First-principles data

scandium sesquiselenide (space group No. 167)
functional: AM05
electron effective mass: 1.08 electron masses